Calculated properties

| Crystal | Space group | Case | Functional | Lowest ω_opt(Γ) (< 0 if imaginary) [cm^-1] |
|---|---|---|---|---|
| Ga2AlP3 | P3m1 | +2.4% (0001) biaxial strain | DFT (PBEsol) | 51.50 |
| ScIn3N4 | Pm-3m | - | PET-MAD-S 1.6 (machine-learned potential) | 129.0 |
| Ge5Si | P3m1 | +2.25% (11-20) biaxial strain, out-of-plane dimension fixed | Tersoff (force field) | 92.90 |
| ordered PbS0.5Se0.5 | R-3m | at 3 gigapascals | DFT (PBE) | 59.91 |
| tungsten(IV) sulfide | - | sheet, both in-plane lattice constants changed by +1.5% | GFN1-xTB (tight binding) | 302.6 |
| diruthenium phosphide | Fm-3m | - | DFT (PBEsol) | 211.5 |
| ordered In0.5Ga0.5Sb | P3m1 | -3% (10-10) biaxial strain, out-of-plane dimension fixed | DFT-LDA | 15.92 |
| CuPt-ordered GaP0.5As0.5 | - | - | PBE+D3 | 76.27 |
| MgLaYO4 | I4mm | - | MACE-MPA-0 (machine-learned potential) | -98.85 |
| Cd3ZnTe4 | P3m1 | - | rev-vdW-DF2 | 27.17 |
| AgNiSb2 | P-3m1 | - | PET-OMat-S (machine-learned potential) | 86.03 |
| In2GaP3 | I-4m2 | -3% biaxial strain in the (001) plane | DFT (r2SCAN) | 64.23 |
| rock-salt stannous telluride | - | -2% (001) biaxial strain | DFT (PBEsol) | 39.05 |
| ordered Al0.75Ga0.25N | Pm-3m | at 16 gigapascals | revPBE | 236.3 |
| bismuth tellurium chloride | - | sheet, uniaxially strained by +1.6% along a shortest lattice vector | SevenNet-0 (machine-learned potential) | 54.49 |
| K2PbCuI6 | Fm-3m | - | SevenNet-0 (machine-learned potential) | -29.21 |
| Sc3InN4 | Pm-3m | -2.4% biaxial strain in the (001) plane | DFT (PBE) | 128.5 |
| InGa3Te2Se2 | P3m1 | - | PBE+D3(BJ) | 21.00 |
| tungsten(IV) telluride | - | sheet | LAK | 120.7 |
| LaAg2 | P6/mmm | - | DFT (r2SCAN) | 73.42 |
| ordered AlP0.5Sb0.5 | R3m | at 8 gigapascals | DFT (r2SCAN) | 66.35 |
| ordered Si0.5Ge0.5O2 | Cmmm | - | DFT (PBE) | 184.9 |
| HfTiN2F2 | P-4m2 | - | SevenNet-l3i5 (machine-learned potential) | -143.2 |
| CdZnSSe | Pmc21 | -1.2% uniaxial strain along [010] | DFT (PBEsol) | 35.72 |